Formula	Space group	Theory	Electric field gradient V$_{zz}$ at Al [×10²¹ V/m²]	Electric field gradient asymmetry η at the aluminum nucleus	Size of the Al NMR quadrupolar coupling C$_Q$ [MHz]	Position of the highest-frequency peak in the aluminum NQR spectrum [MHz]
AlNiY$_3$S$_7$	P6$_3$, #173	r2SCAN meta-GGA	-0.20	0.00	0.715	0.215